First-principles data

Compound & Symmetry & Functional & Result \\
\hline
Ba2UO3N & Immm & HSE06 hybrid DFT & computed band gap Eg 3.18 eV \\
LaMg4 & I4/m & r2SCAN meta-GGA & formation energy -0.07 eV/atom \\
Sc4Pt2AuZn & R-3m & r2SCAN meta-GGA & Re εr at 633 nm wavelength -4.1; imaginary part of the dielectric constant at a wavelength of 633 nm 6.7 \\
Gd2MgO2Se2 & P4_2/nmc & r2SCAN meta-GGA & average electron effective mass 1.40 m_0 \\